DFT results

| crystal | symmetry | case | functional | remark | energy of formation [eV/atom] |
|---|---|---|---|---|---|
| intermetallic Mg3AuAg2 | P4/mmm, No. 123 | - | optB86b-vdW | doubtful: it includes the strain energy of another functional's geometry | -0.38 |
| intermetallic NbW3Mo2 | Imma, No. 74 | - | r2SCAN | - | -0.07 |
| magnesium zirconium titanium oxide (MgZrTiO5) | Cmc2_1, No. 36 | - | SevenNet-0 (machine-learned potential) | - | -3.10 |
| barium copper antimonide (BaCu2Sb2) | P4/nmm, No. 129 | - | PBEsol | - | -0.50 |
| Pb2CdS2Se | P1, No. 1 | - | r2SCAN+rVV10 | - | -0.70 |
| intermetallic In4FeRu3Ga4 | Imm2, No. 44 | - | PET-OMat-S (machine-learned potential) | - | 0.02 |
| intermetallic Ra2Sn | Fm-3m, No. 225 | - | SCAN+rVV10 | - | -0.56 |
| iridium nickel germanide (Ir2NiGe4) | C2/m, No. 12 | - | r2SCAN | - | -0.24 |
| barium calcium germanide (BaCaGe) | Pnma, No. 62 | - | PBEsol | - | -0.62 |
| intermetallic CuIn3 | P2_1/m, No. 11 | - | optPBE-vdW | doubtful: it includes the strain energy of another functional's geometry | 0.07 |
| SrCaPI | R3m, No. 160 | - | HSE06 | - | -1.58 |
| intermetallic Sc3Ir2Sn | P4/mmm, No. 123 | - | vdW-DF3-opt2 | doubtful: it includes the strain energy of another functional's geometry | -0.92 |
| tantalum selenide (Ta5Se2) | I4/mmm, No. 139 | ultrathin sheet, 1-layer | LDA | doubtful: it includes the strain energy of another functional's geometry | -0.32 |
| gold germanide (Au8Ge) | I4/mmm, No. 139 | - | r2SCAN+SOC | doubtful: it includes the strain energy of another functional's geometry | 0.08 |
| barium ruthenium oxide (BaRuO4) | I4_1/a, No. 88 | - | HSE06 | not the ground state; doubtful: it includes the strain energy of another functional's geometry | -1.66 |
| Zr3HfTi2Ge2P | Amm2 | - | PBEsol | - | -0.98 |